DFT results

VGeSb(100) surface (P4/nmm), 3.6 Å film / PBEsol / D(E) averaged from about 0.2 eV below to about 0.2 eV above E_F 0.593 states/eV per atom / near-E_F spin polarization 30.78 % / maximum local spin moment 1.667 μB
Ba3SiO5 (I4/mcm), Te substituting for Si, 1 in 4 / GW (G0W0 from HSE06) / theoretical maximum gap around the Fermi energy 4.391 eV / theoretical E_gap (HOMO-LUMO) 4.391 eV
HfSnS3Se (P3m1) / HSE06+D3(BJ) / theoretical maximum gap around the Fermi energy 1.194 eV / theoretical E_gap (HOMO-LUMO) 1.194 eV
La2Ti2O7 (C2/m) / HSE06 / theoretical E_g 5.80 eV [experiment: La2Ti2O7 (monoclinic perovskite, P21): band gap = 3.8 eV]
Pd5BiSe2, substitutional antimony on the bismuth site in a sheet, 1 in 4 / PBEsol / substitutional energy -0.59 eV
Mg4Pt3(0001) surface (R-3m), 14.1 Å film / PBEsol / theoretical E_g 0.00 eV
Mg6LaSc (P4/mmm), neutral scandium antisite on the lanthanum site, 32-atom cell, from the pure elements / HSE06 (remark: doubtful: it includes the strain energy of another functional's geometry) / E_form 0.64 eV
Sr2CoPtO6, (100)-cut slab, about 8 Å thick, with Se for the outermost O / PBEsol / theoretical E_g 0.00 eV
MgLa2Rh4Si3 (P-4m2), neutral interstitial lanthanum, 30-atom cell / PBEsol / D(E) averaged from about 0.4 eV below to about 0.4 eV above E_F 0.528 states/eV per atom
Pt3Ni, (100)-cut slab, about 8 Å thick, with W for the outermost Ni / HSE06 / theoretical E_g 0.00 eV
SrAuBi(11-20) surface (P-6m2), 14.3 Å film / PBEsol (remark: doubtful) / work function Φ 3.48 eV
NaMg2AlS4 (I-42m) / HSE06 / theoretical min. direct gap 4.536 eV
TaMo3CN3 (P3m1), neutral carbon antisite on the nitrogen site (site 2 of 3), 32-atom cell / vdW-DF3-opt2 / D(E) averaged from about 0.4 eV below to about 0.4 eV above E_F 0.316 states/eV per atom
ScIn2AlN4 (Amm2) / HSE06 / theoretical maximum gap around the Fermi energy 2.328 eV / theoretical E_gap (HOMO-LUMO) 2.328 eV
Pd2Co3NiSn8 (P1) / PBEsol / ΔE_f -0.29 eV/atom
Co2AuSe4 (I41/amd), substitutional chlorine on the selenium site, 1 in 16 / optB88-vdW / D(E) averaged from about 0.4 eV below to about 0.4 eV above E_F 0.423 states/eV per atom